DFT results

Compound & Symmetry & Case & Method & Remark & Result & lab value \\
\hline
ordered Hg0.375Zn0.625S0.875Se0.125 & No. 156 & neutral missing mercury atom (site 3 of 3), 48-atom cell, from the pure elements & optPBE-vdW & doubtful: it includes the strain energy of another functional's geometry & E_form 1.2 eV & - \\
TmFe4Cu3O12 & No. 204 & - & DFT-PBEsol & - & electronic density of states near the Fermi level (within about 0.4 eV) 0.792 states/eV per atom; degree of spin polarisation around E_F -50.31 %; largest local magnetic moment (spin contribution) 1.700 Bohr magnetons & - \\
YMn7O12 & No. 204 & neutral missing oxygen atom, 40-atom cell & DFT-HSE06 & not the ground state & electronic density of states near the Fermi level (within about 0.4 eV) 0.062 states/eV per atom; degree of spin polarisation around E_F -7.54 %; largest local magnetic moment (spin contribution) 4.164 Bohr magnetons & - \\
SnSi5 & No. 36 & neutral lithium interstitial, 36-atom cell, Sn-rich & OFR2 & doubtful: it includes the strain energy of another functional's geometry & E_form -0.2 eV & - \\
Mn4Ir2Co4NiPdGa4 & No. 121 & - & DFT-PBEsol & - & volume 12 A^3/atom & - \\
strontium dioxide (SrO2) & No. 71 & (110) face, 9.1 Å film & DFT-r2SCAN & - & γ_surf 0.5 J/m^2 & - \\
monoclinic NiCo2Se4 & No. 12 & (001) face, 5.3 Å film & DFT-r2SCAN & - & electronic density of states near the Fermi level (within about 0.2 eV) 0.842 states/eV per atom & - \\
CaScB4 & P6/mmm & - & DFT-PBEsol & - & enthalpy of formation -0.5 eV/atom & - \\
MnRhAs & P63mc & (11-20) surface, 6.0 Å film & PBEsol+DMFT & - & calculated energy band gap 0.0 eV & - \\
ordered Mg0.5Cd0.5Te & No. 26 & (110) face, 7.9 Å film & DFT-r2SCAN & - & γ_surf 0.3 J/m^2 & - \\
chalcopyrite CuAlSe2 & I-42d & - & SCAN & - & calculated largest energy gap near the Fermi level 1.440 eV; calculated energy gap between occupied and unoccupied states 1.440 eV & band gap 2.7 eV \\
Ir2Sn3 & No. 15 & (010) face, 6.0 Å film & DFT-r2SCAN & - & γ_surf 1.1 J/m^2 & - \\
Zr4CuSe4S4 & No. 216 & (001) face, 10.4 Å film & HSEsol & doubtful: it includes the strain energy of another functional's geometry & γ_surf 0.5 J/m^2 & - \\
CuGa4AlTe8 & P-42m & neutral Cu-on-Ga antisite, 28-atom cell & DFT-r2SCAN & - & calculated largest energy gap near the Fermi level 0.468 eV; calculated energy gap between occupied and unoccupied states 0.000 eV & - \\
YPdSn & No. 189 & - & r²SCAN+SOC & - & electronic density of states near the Fermi level (within about 0.4 eV) 0.369 states/eV per atom & - \\
LaBi3 & - & slab model of the (100) surface, about 9 Å thick ({110} on the underlying tetragonal axes) & DFT (LDA) & - & WF 3.9 eV & - \\